Simulation summary

Within r2SCAN, Al2 Co4 Fe1 Mo1 in No. 166 is found to have a net spin moment of 1.00 μ_B/atom.